The (010) surface plane of Co-Al compound Co3Al4 (space group No. 8) (4.1 Å film) was studied in DFT-PBEsol, where its mean nearest-neighbour distance equals 2.347 Å, its film thickness t from the outermost nuclear positions equals 2.918 Å and its smallest interatomic separation equals 2.232 Å.
The (11-20) surface plane of CaInAl2As (calcium indium aluminum arsenide) (space group No. 156) (8.8 Å film) was studied in DFT-PBE, where its surface energy σ equals 0.44 J/m2.
As_P (site 2 of 2) in dimanganese phosphide (space group No. 189) (16.7% As) was studied in DFT-PBE, where its avg. dopant–NN distance (9 neighbors) equals 2.410 Å and its ΔV_atom/V_atom equals 2.731 %.
The (100) surface plane of RbO (rubidium oxide) (space group No. 71) (4.2 Å film) was studied in HSE06@PBE, where its calculated band gap E_g equals 2.36 eV.
Tl substituting for Ge in a sheet of GeSe (25% Tl) was studied in DFT-PBEsol (remark: doubtful), where its workfunction equals 4.37 eV.
Within DFT-PBEsol, the (100) surface plane of Ir-Rh compound IrRh5 (space group No. 12) (13.3 Å film) is found to have a density of states within about 0.2 eV of the Fermi energy of 1.418 states/eV per atom.
The (11-20) surface plane of AlBN2 (space group No. 160) (5.7 Å film) was studied in DFT (r2SCAN), where its mean nearest-neighbour distance equals 1.547 Å, its film thickness t from the outermost nuclear positions equals 4.688 Å and its smallest interatomic separation equals 1.447 Å.
Neutral v_V in sodium orthovanadate (space group No. 121) (32-atom cell, from the pure elements) was studied in DFT-PBEsol, where its formation enthalpy equals 12.95 eV.
Within DFT-PBEsol, neutral V_Hf in scheelite hafnium germanate (24-atom cell) (remark: doubtful) is found to have a net spin magnetic moment per cell of 0.295 μ_B and a highest spin moment of any atom of 0.071 μ_B.
Within DFT-PBEsol, the (001) surface plane of MnP-type platinum monogermanide (space group No. 62) (12.2 Å film) is found to have a surface energy σ of 1.37 J/m2.
Within DFT (r2SCAN), neutral Mg_i in MgCd4ZnSe6 (magnesium cadmium zinc selenide) (space group No. 8) (36-atom cell, from the pure elements) is found to have a formation enthalpy of 0.52 eV.
A neutral Mo vacancy (site 2 of 2) in WMo3S6Se2 (space group P-6m2) (36-atom cell) was studied in PBE+D3(BJ) (remark: doubtful: the moment doesn't fit the electron count, so bands are partly filled on this k-mesh), where its net spin magnetic moment per cell equals 0.913 μ_B and its highest spin moment of any atom equals 0.103 μ_B.
The (010) surface plane of ordered Hf0.5Zr0.5O2 (space group No. 7) (5.3 Å film) was studied in DFT-PBE, where its surface energy σ equals 1.06 J/m2.
Within DFT-PBE, body-centered tetragonal indium is found to have a density of states within about 0.2 eV of the Fermi energy of 0.464 states/eV per atom and an average Fermi velocity of 14.35 10⁵ m/s.
Within SevenNet-0 (machine-learned potential), the (110) surface plane of zinc-blende aluminum nitride (6.2 Å film) is found to have a surface energy σ of 2.17 J/m2.
Sn2HfSSe5 (space group No. 8) was studied in PET-OMat-S+D3(BJ) (machine-learned potential), where its lowest zone-center optical phonon frequency (negative if imaginary) equals 33.31 cm^-1.
Neutral V_Mn in a sheet of H2MnO2 (35-atom cell) was studied in RPBE (remark: not the ground state), where its net spin magnetic moment per cell equals 28 μ_B and its highest spin moment of any atom equals 4.623 μ_B.
The (110) surface plane of tetragonal germanium disulfide (space group No. 122) (5.9 Å film) was studied in hybrid DFT (HSE06), where its EA equals 4.29 eV.
LiVF3 (lithium vanadium fluoride) (space group No. 161) was studied in DFT-PBEsol, where its cell volume per atom equals 10.7 Å3/atom.
The (11-20) surface plane of KO3Br (space group No. 160) (12.1 Å film) was studied in PBE+D3(BJ), where its ionization energy equals 6.64 eV.
Cs_Ba in BaMg2Zn2Si3 (barium magnesium zinc silicide) (space group No. 115) (1 in 4) was studied in DFT (LDA), where its density of states within about 0.4 eV of the Fermi energy equals 0.205 states/eV per atom.
Within DFT-PBEsol, the (001) surface of alpha-MoSi2 (space group I4/mmm) (15.6 Å film) is found to have a mean nearest-neighbour distance of 2.559 Å, a film thickness t from the outermost nuclear positions of 14.15 Å and a smallest interatomic separation of 2.503 Å.
Within DFT-PBE, CaV2As2 (calcium vanadium arsenide) (space group No. 164) (remark: without LO-TO splitting) is found to have a highest Γ-point phonon frequency of 324 cm^-1.
The (100) surface of AgCuS (space group Cmcm) (7.8 Å film) was studied in DFT-PBEsol, where its EA equals 4.08 eV.